DFT results

At the PET-OMAD-S (machine-learned potential) level, the (010) surface of Y6AsSe5 in C2/m (6.0 Å film) shows a surface energy γ of 0.9 J/m^2.

According to PBEsol, Mg2HgZnSe4 in I-4 has an average volume per atom of 26 A^3/atom.

At the PET-OMat-S (machine-learned potential) level, Fe2PtPdNi2 in P4/mmm shows a bulk elastic modulus of 159 GPa.

According to HSE06, SrPd$_{2}$Al in R-3m, #166 has a theoretical band-gap energy of 0.0 eV.

According to HSE06, Al replacing Ni ($\mathrm{Al_{Ni}}$) (8-fold site) in Hf$_{2}$IrNi$_{3}$Si$_{4}$ in P-4m2, #115 (sublattice concentration 1/12) has a substitution energy of 0.9 eV.

At the r2SCAN level, the (10-10) surface of Ba2Ag in P-3m1 (16.4 Å film) shows a surface energy γ of 0.4 J/m^2.

At the PBEsol level, a neutral Sc-on-Al antisite defect ($\mathrm{Sc_{Al}}$) (8-fold site) in Ca$_{2}$ScPt$_{4}$Al$_{3}$ in P-4m2, #115 (30-atom supercell, referenced to the pure elements) shows a ΔE$_{f}$ of 0.6 eV.

According to HSE06, a neutral B vacancy in CaRu2BGe2 in P4/mmm (24-atom cell) has a near-Fermi-level density of states (DOS, window half-width ≈ 0.4 eV) of 0.181 states/eV per atom.

At the vdW-DF-cx level, a neutral vacant Mg site ($\mathrm{Va_{Mg}}$) in MgIr$_{2}$O$_{6}$ in P4$_{2}$/mnm, #136 (36-atom supercell, referenced to the pure elements) (remark: doubtful: it includes the strain energy of another functional's geometry) shows a ΔE$_{f}$ of 7.0 eV.

At the r²SCAN-L level, VAu$_{3}$ in I4/mmm, #139 shows a near-Fermi-level density of states (DOS, window half-width ≈ 0.4 eV) of 0.769 states/eV per atom and a maximum atom-resolved spin moment of 2.337 μ_B.

According to LDA, a (001)-oriented CsInBr$_{3}$ surface in P-1, #2 (8.7-Å-thick slab) (remark: doubtful: it includes the strain energy of another functional's geometry) has a surface energy γ of 0.1 J/m^2.

According to OFR2, CdCN$_{2}$ in R-3m, #166 (remark: doubtful: it includes the strain energy of another functional's geometry) has an enthalpy of formation of 0.0 eV per atom.

At the r2SCAN level, LiYbS2 in R-3m shows a near-Fermi-level density of states (DOS, window half-width ≈ 0.4 eV) of 2.636 states/eV per atom.

At the r2SCAN level, La substituting for Y (8-fold site) in Y5Ge3 in P63/mcm (1 in 20) shows a near-Fermi-level density of states (DOS, window half-width ≈ 0.4 eV) of 0.534 states/eV per atom.

At the HSE06 level, Sb replacing Te ($\mathrm{Sb_{Te}}$) (next to 3 Pb and 3 Sn) in MgPb$_{3}$Sn$_{2}$Te$_{6}$ in P-1, #2 (sublattice concentration 1/18) shows a substitution energy of 1.2 eV.

According to HSE06, Si replacing In ($\mathrm{Si_{In}}$) (site 3 of 6) in a sheet of In$_{6}$Ga$_{2}$TeSe$_{7}$ (sublattice concentration 1/12) (remark: doubtful) has a workfunction of 3.8 eV.